Simulation summary

| formula | case | theory | remark | midgap formation energy [eV] | q minimizing the formation energy E_f(q) at EF = Eg/2 above the VBM [e] |
|---|---|---|---|---|---|
| CuAu-I GaAlAs₂ | Hf-on-Al substitution, an ordered alloy, with the pure elements as reservoirs | rev-vdW-DF2 with HSE06 band edges | not checked against measurements | 1.18 | 1 |